First-principles data

Task: estimate the HSE06 result for a neutral zinc-site vacancy (VZn) (4-fold site) in Sr2Ag4Zn3In (P-4m2, #115) (30-atom supercell, elemental reference states) (remark: doubtful: it includes the strain energy of another functional's geometry).
Answer: formation energy 0.75 eV

Q: What does optB88-vdW give for a neutral yttrium-on-platinum antisite (YPt) (5-fold site) in Y2TiPt3Al4 (P-4m2, #115) (30-atom supercell, elemental reference states) (remark: doubtful: it includes the strain energy of another functional's geometry)?
A: The formation energy is 4.68 eV.

Task: estimate the r2SCAN result for a neutral zinc-site vacancy (VZn) (site 4 of 6) in MgZn6S7 (R3m, #160) (42-atom supercell, elemental reference states).
Answer: formation energy 4.69 eV

Task: estimate the PBEsol result for a neutral palladium-site vacancy (VPd) in Sc3Pd2In3 (P-62m, #189) (24-atom supercell, elemental reference states).
Answer: formation energy 2.09 eV

Task: estimate the PBEsol result for a neutral titanium-on-palladium antisite (TiPd) in TiPdAl (P6_3/mmc, #194) (36-atom supercell, elemental reference states).
Answer: formation energy 1.35 eV

Q: What does HSE06 give for a neutral sulfur-site vacancy (VS) (site 3 of 7) in MgZn7S7Te (P1, #1) (32-atom supercell, elemental reference states) (remark: doubtful: it includes the strain energy of another functional's geometry)?
A: The formation energy is 3.68 eV.

Task: estimate the optPBE-vdW result for a neutral rhodium-on-aluminum antisite (RhAl) in Rh3Al (P4/mbm, #127) (32-atom host supercell, Al-rich regime) (remark: doubtful: it includes the strain energy of another functional's geometry).
Answer: formation energy 3.26 eV

Task: estimate the vdW-DF-C09 result for a neutral titanium-on-gold antisite (TiAu) (next to 8 Au, 2 Ti and 2 Zr) in ZrTiAu6 (C2/m, #12) (32-atom supercell, elemental reference states) (remark: doubtful: it includes the strain energy of another functional's geometry).
Answer: formation energy 0.08 eV

Q: What does PBEsol+D3 give for a neutral phosphorus-site vacancy (VP) (site 3 of 4) in InGa6P7 (P1, #1) (28-atom supercell, elemental reference states) (remark: doubtful: it includes the strain energy of another functional's geometry)?
A: The formation energy is 3.55 eV.

Q: What does r²SCAN+D3(BJ) give for a neutral Ta-on-Te antisite (next to 3 Ta) in HfTaS2Te2 (P3m1) (24-atom cell, from the pure elements)?
A: The formation energy is 3.15 eV.

Q: What does LDA give for a neutral tin-site vacancy (VSn) in ScZnSn (Pnma, #62) (24-atom supercell, elemental reference states) (remark: doubtful: it includes the strain energy of another functional's geometry)?
A: The formation energy is 1.79 eV.

Task: estimate the r2SCAN result for a neutral indium-site vacancy (VIn) (next to 2 Cl and 4 I) in In4ClI3 (Cmmm, #65) (32-atom supercell, elemental reference states) (remark: doubtful: the cell's symmetry or starting geometry may have kept it from a lower structure).
Answer: formation energy 0.63 eV

Task: estimate the revTPSS result for a neutral bismuth-site vacancy (VBi) in Hf6PtBi (Pm-3, #200) (32-atom supercell, elemental reference states) (remark: doubtful: it includes the strain energy of another functional's geometry).
Answer: formation energy 3.94 eV

Q: What does PBEsol give for a neutral zirconium-on-silver antisite (ZrAg) in Zr5Ag (P4/mmm, #123) (24-atom host supercell, Ag-rich regime)?
A: The formation energy is 1.18 eV.

Task: estimate the HSE06 result for a neutral aluminum-on-indium antisite (AlIn) (site 3 of 4) in In2AlP2As (P3m1, #156) (48-atom supercell, elemental reference states) (remark: doubtful: it includes the strain energy of another functional's geometry).
Answer: formation energy -0.74 eV

Task: estimate the HSE06 result for a neutral cadmium-on-tellurium antisite (CdTe) in Cd3S2Te (P3m1, #156) (24-atom supercell, elemental reference states) (remark: doubtful: it includes the strain energy of another functional's geometry).
Answer: formation energy 3.11 eV

Task: estimate the HSE06 result for a neutral O vacancy (site 1 of 3) in Ba3LaTi4O12 (P4/mmm) (40-atom cell, from the pure elements) (remark: doubtful: it includes the strain energy of another functional's geometry).
Answer: formation energy 6.10 eV

Task: estimate the PBEsol result for a neutral phosphorus-site vacancy (VP) in FrNa2P (Pmmn, #59) (32-atom supercell, elemental reference states).
Answer: formation energy 2.12 eV

Task: estimate the PBEsol result for a neutral sulfur-on-selenium antisite (SSe) (site 2 of 4) in Ge2SSe (Cm, #8) (48-atom supercell, elemental reference states).
Answer: formation energy -0.08 eV

Task: estimate the PBEsol result for a neutral copper-on-yttrium antisite (CuY) in Y3NiCu2Al3 (P31m, #157) (27-atom supercell, elemental reference states).
Answer: formation energy 2.20 eV

Task: estimate the PET-MAD-S 1.6 (machine-learned potential) result for a neutral germanium-site vacancy (VGe) (7-fold site) in Ru3Ge7 (Im-3m, #229) (40-atom host supercell, Ge-rich regime).
Answer: formation energy 1.81 eV

Task: estimate the r2SCAN result for a neutral Ge-on-Pb antisite in Sr2PbGe2 (Cmmm) (30-atom cell, from the pure elements).
Answer: formation energy 0.66 eV

Q: What does r2SCAN give for a neutral cesium-site vacancy (VCs) in CsMgInAs2 (C2/m, #12) (30-atom supercell, elemental reference states)?
A: The formation energy is 2.75 eV.

Q: What does LDA give for a neutral indium-site vacancy (VIn) (next to 3 As and 1 P) in In5Ga3P3As5 (Pmm2, #25) (32-atom supercell, elemental reference states) (remark: doubtful: it includes the strain energy of another functional's geometry)?
A: The formation energy is 3.59 eV.

Q: What does HSE06 give for a neutral germanium-site vacancy (VGe) (site 4 of 6) in SnGe6 (P-1, #2) (28-atom host supercell, Ge-rich regime) (remark: doubtful: it includes the strain energy of another functional's geometry)?
A: The formation energy is 2.03 eV.

Task: estimate the MS0 result for a neutral As vacancy (8-fold site) in TaAs2 (C2/m) (36-atom cell, Ta-rich) (remark: doubtful: it includes the strain energy of another functional's geometry).
Answer: formation energy 2.50 eV

Q: What does PET-OMAD-S (machine-learned potential) give for a neutral platinum-on-silver antisite (PtAg) in PtAgCuAl3 (Pmm2, #25) (24-atom supercell, elemental reference states)?
A: The formation energy is -0.86 eV.

Q: What does PBEsol give for a neutral palladium-site vacancy (VPd) (next to 3 Si) in Sr3Pd3Si (P-1, #2) (28-atom supercell, elemental reference states)?
A: The formation energy is 2.06 eV.

Q: What does HSE06 give for a neutral Cu-on-Pd antisite (next to 6 Cu and 6 Pd) in Pd5Cu4 (I4/mmm) (27-atom cell, Cu-rich) (remark: doubtful: it includes the strain energy of another functional's geometry)?
A: The formation energy is -0.48 eV.

Q: What does HSE06 give for a neutral native gallium interstitial (Ga_i) in InGaB2P4 (Amm2, #38) (32-atom supercell, elemental reference states) (remark: doubtful: it includes the strain energy of another functional's geometry)?
A: The formation energy is 3.35 eV.

Q: What does MACE-MPA-0 (machine-learned potential) give for a neutral Ta vacancy (site 2 of 2) in CrTiTaC3 (Cm) (24-atom cell, from the pure elements) (remark: doubtful)?
A: The formation energy is 5.17 eV.

Task: estimate the HSE06 result for a neutral Ti-on-Ta antisite in Ti2TaRuAl4 (Pmm2) (32-atom cell, from the pure elements) (remark: doubtful: it includes the strain energy of another functional's geometry).
Answer: formation energy -0.44 eV